Computed values

Crystal, Space group, Theory, "Near-Fermi-level density of states (DOS, window half-width ≈ 0.2 eV) [states/eV per atom]"
Cd3MgTe4, Cmmm, PBEsol, 0.364